DFT results

At the RPBE//rev-vdW-DF2 level, the conversion of adsorbed N2O to adsorbed NO plus adsorbed nitrogen on Ru(0001) covered beforehand by 2.9 TMM per nm² (1.02 nm² cell, tmm: trimethylenemethane) shows a reverse Ea relative to isolated adsorbed products of 2.25 eV, an ETS relative to the gas-phase reactant of 0.68 eV and a change in apparent activation energy relative to the clean surface, both measured from the gas phase of 0.83 eV.